Calculations on MgTiZn2 [P4/mmm] with r²SCAN (remark: metallic, and in good metals electrons carry most of the heat) yield a Pugh's ductility index (B/G) of 1.61, a speed of longitudinal sound waves of 5.40 km/s, a sound velocity vT (shear mode) of 3.15 km/s, a Debye velocity of 3.49 km/s, a Debye temperature TD of 411 K and a minimum phonon thermal conductivity of 1.0 W/mK.
With r²SCAN, we obtain for Ca3NiPd2Pt6 [R-3m] a n(Ni 3d) per atom summed over filled states of 8.8, a DOS-weighted average of E − EF over occupied Ni 3d states of -1.91 eV, a n(Pd 4d) per atom summed over filled states of 9.5, a DOS-weighted average of E − EF over occupied Pd 4d states of -2.55 eV, a n(Pt 5d) per atom summed over filled states of 9.1 and a DOS-weighted average of E − EF over occupied Pt 5d states of -3.28 eV.
Calculations on K2TcBrCl5 [I4mm] with r2SCAN+rVV10 yield an effective mass of holes in the a–b plane of 1.5 m_e.
With r2SCAN+rVV10, we obtain for CaFeSi [Cmme] a Bader volume averaged over Ca sites of 14.6 Å3, a Bader volume averaged over Fe sites of 14.4 Å3 and a Bader volume averaged over Si sites of 28.0 Å3.
Calculations on HfFeGe [I4/mmm] with r²SCAN yield a Fe-projected spin moment magnitude from a calculation with spin-orbit coupling of 2.77 Bohr magnetons and a net spin moment μS from a spin-orbit calculation of 2.60 μB per formula unit.
With r²SCAN, we obtain for LaYNi2P2 [P-3m1] a mean atomic volume of 17.9 Å3/atom.
Calculations on Y5Cu2Sb [I4/mcm] with r²SCAN yield an Y 4d PDOS at EF (states/eV/Y atom) of 1.04, a Cu 3d PDOS at EF (states/eV/Cu atom) of 0.098, a Sb 5s PDOS at EF (states/eV/Sb atom) of 0.016 and a Sb 5p PDOS at EF (states/eV/Sb atom) of 0.14.
Calculations on Fr2(NH3)H2 [Cm] with HSE06 yield a theoretical minimum direct energy gap of 3.57 eV, a theoretical Eg^SOC of 3.52 eV and a theoretical Eg^dir (with SOC) of 3.55 eV.
Calculations on KBiP4O12 [P2_1/c] with r2SCAN shifted to the HSE06 gap + SOC yield a refractive index n (λ → ∞) of 1.69, an ε∞ of 2.87, a refractive index n (λ = 589 nm) of 1.72, a birefringence in the long-wavelength limit of 0.018, a refractive-index anisotropy at 589 nm of 0.020 and a νd of 44.
With r2SCAN+rVV10, we obtain for K3AuS13 [P2/c] a distance to the convex hull of 0.0 meV per atom, an E_coh per atom of 3.22 eV atom⁻¹, a ρ_calc of 2.84 g/cm^3 and a ΔEf with SOC of -0.479 eV atom⁻¹.
Calculations on HfMoCr4 [F-43m] with r²SCAN yield a mean atomic volume of 13.7 Å3/atom.
With r²SCAN, we obtain for LiBa2EuCu4O8 [Amm2] a mean atomic volume of 13.4 Å3/atom.
Calculations on La4AuAl3 [P4/mmm] with r²SCAN yield an interband contribution to ε2 at 0.5 eV of 42, an interband contribution to ε2 at 0.75 eV of 38, an interband contribution to ε2 at 1 eV of 36, an interband contribution to ε2 at 1.25 eV of 36, an interband contribution to ε2 at 1.5 eV of 33 and an interband contribution to ε2 at 2 eV of 23.
With r²SCAN, we obtain for SrCaCuGeSi2 [Fmmm] a first-neighbor distance r(Cu–Si) of 2.29 Å, a first-neighbor distance r(Ge–Si) of 2.43 Å, a first-neighbor distance r(Ca–Ge) of 3.22 Å and a first-neighbor distance r(Sr–Ge) of 3.27 Å.
Calculations on ErFe4Al9Si6 [P4_2/nmc] with r²SCAN yield a Bader volume averaged over Er sites of 14.5 Å3, a Bader volume averaged over Fe sites of 21.2 Å3, a Bader volume averaged over Al sites of 7.6 Å3 and a Bader volume averaged over Si sites of 18.3 Å3.
With r2SCAN+rVV10, we obtain for C6H9Br2IN2 [P-1] a C44 of 5.2 GPa, a C55 of 5.1 GPa, a C66 of 6.1 GPa, a C14 of 0.0 GPa, a C15 of -2.7 GPa and a C16 of -3.7 GPa.